Calculated properties

formula	space group	theory	result
ThRh2Ge2	I4/mmm	r2SCAN	volume per atom 18.1 Å^3/atom
triclinic C10H15Cl2CrO	P-1	r2SCAN+rVV10	2p orbital population per O atom (occupied states) 4.4; occupied O 2p band centre relative to the VBM -4.05 eV; 3p orbital population per Cl atom (occupied states) 5.4; occupied Cl 3p band centre relative to the VBM -2.41 eV
orthorhombic ZnMg14CaO16	Pmmm	r2SCAN	electric field gradient Vzz at Ca -4.13 ×10²¹ V/m²; EFG asymmetry parameter η at the Ca site 0.07; abs(CQ) for Ca 4.07 MHz; highest-frequency Ca NQR line 0.872 MHz; electric field gradient Vzz at Zn -5.77 ×10²¹ V/m²; EFG asymmetry parameter η at the Zn site 0.36
triclinic AgCN4H4	P-1	r2SCAN+rVV10	B/G 3.13; longitudinal elastic wave velocity (vl) 3.78 km/s; transverse sound velocity 1.79 km/s; Debye sound velocity vD 2.01 km/s; TD 284 K; minimum lattice thermal conductivity κ_min 0.92 W/(m·K)